Simulation summary

At the r²SCAN+U level, Ca2 Co1 O6 Sc1 (#14) shows a Bader partial charge averaged over Ca sites of 1.60 e, a Bader partial charge averaged over Co sites of 1.83 e, a Bader partial charge averaged over Sc sites of 2.05 e and a Bader partial charge averaged over O sites of -1.18 e.
At the r²SCAN level, PuZn3P3 (Cmcm) shows a Bader partial charge averaged over Pu sites of 1.55 e, a Bader partial charge averaged over Zn sites of 0.65 e and a Bader partial charge averaged over P sites of -1.17 e.
At the r²SCAN+U level, Br6 Cl2 Co1 Li6 (#166) shows a Bader partial charge averaged over Li sites of 0.91 e, a Bader partial charge averaged over Co sites of 1.14 e, a Bader partial charge averaged over Br sites of -0.80 e and a Bader partial charge averaged over Cl sites of -0.93 e.
At the r²SCAN level, Ag4 Al3 Ga1 La2 (#115) shows a Bader partial charge averaged over La sites of 1.54 e, a Bader partial charge averaged over Ag sites of -1.43 e, a Bader partial charge averaged over Ga sites of -0.11 e and a Bader partial charge averaged over Al sites of 0.92 e.
At the r²SCAN level, NiGaSb (F-43m) shows a Bader partial charge averaged over Ni sites of -0.42 e, a Bader partial charge averaged over Ga sites of 0.39 e and a Bader partial charge averaged over Sb sites of 0.03 e.
According to r²SCAN, BaAlGeH (P3m1) has a Bader partial charge averaged over Ba sites of 1.30 e, a Bader partial charge averaged over Al sites of 1.74 e, a Bader partial charge averaged over Ge sites of -2.22 e and a Bader partial charge averaged over H sites of -0.82 e.
At the r²SCAN level, Ag2 Fe1 Pd5 (#139) shows a Bader partial charge averaged over Fe sites of 0.87 e, a Bader partial charge averaged over Pd sites of -0.21 e and a Bader partial charge averaged over Ag sites of 0.10 e.
At the r²SCAN level, Cr7 Zr6 (#12) shows a Bader partial charge averaged over Zr sites of 0.70 e and a Bader partial charge averaged over Cr sites of -0.60 e.
At the r²SCAN level, Au1 Ba1 Ga2 In1 (#44) shows a Bader partial charge averaged over Ba sites of 1.27 e, a Bader partial charge averaged over Au sites of -1.12 e, a Bader partial charge averaged over In sites of 0.15 e and a Bader partial charge averaged over Ga sites of -0.15 e.
According to r²SCAN, Co6 Mn1 Ti5 (#65) has a Bader partial charge averaged over Ti sites of 1.34 e, a Bader partial charge averaged over Mn sites of 0.33 e and a Bader partial charge averaged over Co sites of -1.17 e.
At the r²SCAN level, Ir1 O6 Ta1 Zn1 (#102) shows a Bader partial charge averaged over Zn sites of 1.43 e, a Bader partial charge averaged over Ir sites of 2.13 e, a Bader partial charge averaged over Ta sites of 3.03 e and a Bader partial charge averaged over O sites of -1.10 e.
According to r²SCAN, Au2 Rh1 Sc3 (#123) has a Bader partial charge averaged over Sc sites of 1.63 e, a Bader partial charge averaged over Rh sites of -1.70 e and a Bader partial charge averaged over Au sites of -1.60 e.
At the r²SCAN level, Ca2Pd3Al5 (Ibam) shows a Bader partial charge averaged over Ca sites of 1.37 e, a Bader partial charge averaged over Pd sites of -2.51 e and a Bader partial charge averaged over Al sites of 0.96 e.
According to r²SCAN, Ca1 La3 Sn2 (#72) has a Bader partial charge averaged over Ca sites of 1.20 e, a Bader partial charge averaged over La sites of 1.03 e and a Bader partial charge averaged over Sn sites of -2.15 e.
According to r²SCAN, Ag6 Al6 Y1 (#71) has a Bader partial charge averaged over Y sites of 1.64 e, a Bader partial charge averaged over Ag sites of -0.90 e and a Bader partial charge averaged over Al sites of 0.63 e.
At the r²SCAN level, B6 Ca1 W2 (#71) shows a Bader partial charge averaged over Ca sites of 1.38 e, a Bader partial charge averaged over W sites of 1.01 e and a Bader partial charge averaged over B sites of -0.57 e.
At the r²SCAN level, Ge1 N4 Sr4 (#15) shows a Bader partial charge averaged over Sr sites of 1.41 e, a Bader partial charge averaged over Ge sites of 1.79 e and a Bader partial charge averaged over N sites of -1.86 e.
At the r²SCAN level, Ca1 F6 Hg1 Na1 (#102) shows a Bader partial charge averaged over Na sites of 0.91 e, a Bader partial charge averaged over Ca sites of 1.69 e, a Bader partial charge averaged over Hg sites of 1.63 e and a Bader partial charge averaged over F sites of -0.70 e.
According to r²SCAN, Al1 B4 Cr3 (#47) has a Bader partial charge averaged over Cr sites of 0.64 e, a Bader partial charge averaged over Al sites of 1.63 e and a Bader partial charge averaged over B sites of -0.88 e.
At the r²SCAN+U+rVV10 level, AgMnI4 (I-4) shows a Bader partial charge averaged over Ag sites of 0.35 e, a Bader partial charge averaged over Mn sites of 1.15 e and a Bader partial charge averaged over I sites of -0.37 e.
At the r²SCAN level, Mo2 Nb3 W2 (#166) shows a Bader partial charge averaged over Nb sites of 0.55 e, a Bader partial charge averaged over W sites of -0.54 e and a Bader partial charge averaged over Mo sites of -0.28 e.
According to r²SCAN, Al1 Ni3 Y3 (#63) has a Bader partial charge averaged over Y sites of 1.48 e, a Bader partial charge averaged over Ni sites of -1.66 e and a Bader partial charge averaged over Al sites of 0.54 e.
At the r²SCAN level, Cr1 Mn3 Sc2 (#194) shows a Bader partial charge averaged over Sc sites of 1.42 e, a Bader partial charge averaged over Cr sites of -0.54 e and a Bader partial charge averaged over Mn sites of -0.77 e.
According to r²SCAN+U, F6 Ir1 Ni1 (#163) has a Bader partial charge averaged over Ni sites of 1.55 e, a Bader partial charge averaged over Ir sites of 2.20 e and a Bader partial charge averaged over F sites of -0.62 e.
According to r²SCAN, Ag3 Ge1 Sn4 Sr2 (#115) has a Bader partial charge averaged over Sr sites of 1.43 e, a Bader partial charge averaged over Ag sites of -0.57 e, a Bader partial charge averaged over Sn sites of -0.18 e and a Bader partial charge averaged over Ge sites of -0.42 e.
According to r²SCAN, MnPd4 (I4/m) has a Bader partial charge averaged over Mn sites of 0.97 e and a Bader partial charge averaged over Pd sites of -0.24 e.
At the r²SCAN level, Mg1 Pd1 Zr4 (#123) shows a Bader partial charge averaged over Mg sites of 1.05 e and a Bader partial charge averaged over Pd sites of -1.57 e.
At the r²SCAN+rVV10 level, Hg3 S1 Se1 (#11) shows a Bader partial charge averaged over Hg sites of 0.32 e, a Bader partial charge averaged over Se sites of -0.39 e and a Bader partial charge averaged over S sites of -0.57 e.
According to r²SCAN+rVV10, Au2 Cs4 H1 I1 (#63) has a Bader partial charge averaged over Cs sites of 0.77 e, a Bader partial charge averaged over Au sites of -0.77 e, a Bader partial charge averaged over H sites of -0.74 e and a Bader partial charge averaged over I sites of -0.80 e.
At the r²SCAN level, S4 Sc5 Se1 (#166) shows a Bader partial charge averaged over Sc sites of 1.62 e, a Bader partial charge averaged over Se sites of -1.47 e and a Bader partial charge averaged over S sites of -1.65 e.
At the r²SCAN+rVV10 level, Cl1 Hg1 In1 (#139) shows a Bader partial charge averaged over Hg sites of -0.05 e, a Bader partial charge averaged over In sites of 0.78 e and a Bader partial charge averaged over Cl sites of -0.74 e.
According to r²SCAN, As3 Rb1 Zn4 (#123) has a Bader partial charge averaged over Rb sites of 0.80 e, a Bader partial charge averaged over Zn sites of 0.56 e and a Bader partial charge averaged over As sites of -1.02 e.